MoCl5 adsorbed on a silicon-terminated Mo3Si(110) slab precovered with 5.2 iodine atoms per nm², A = 1.35 nm² by r2SCAN+rVV10//rev-vdW-DF2 (remark: the same calculation in rev-vdW-DF2 missed its lab check on clean surfaces; an adsorbed state may be short-lived) → adsorption energy (negative if bound) -2.04 eV
Ga2O3 with an amorphous structure, Ga atom (bonded to 5 O; 2.54 Å from the defect) at interstitial H (charge -1; as a hydroxyl; nearest metals Ga at 2.4 Å, Ga at 2.4 Å, Ga at 2.5 Å, Ga at 2.8 Å and Ga at 3.2 Å) by r²SCAN (remark: such values missed their lab check; a learned potential made the glass; metals trap two of the electrons, and in HSE06 such forms are almost never as stable as charge +1; includes a lasting rearrangement of the glass) → quadrupole coupling C_Q of ⁷¹Ga 14.0 MHz, field-gradient asymmetry η 0.47
B2* on Co/Si-terminated CoSi(100) by r2SCAN+rVV10//rev-vdW-DF2 (remark: the same calculation in rev-vdW-DF2 missed its lab check; the surface itself rearranges; the slab's lower magnetic state isn't used) → formation energy (against BH3(g) and H2(g)) -1.70 eV
SiH3Cl adsorbed on bare α-Al2O3(0001), coverage 0.73 per nm², intact by r2SCAN+rVV10 (remark: partly dissociated, with a bond stretched by over 18%; at best metastable, as a reacted form is lower in r2SCAN+rVV10; a bond of the surface opens) → deformation energy of the surface 1.85 eV, deformation energy of the adsorbate 4.07 eV, interaction energy of the deformed adsorbate and surface -7.58 eV, nonlocal dispersion term of the adsorption energy -0.27 eV, zero-point energy change on adsorption 0.09 eV, highest harmonic wavenumber of the adsorbate 2327 cm-1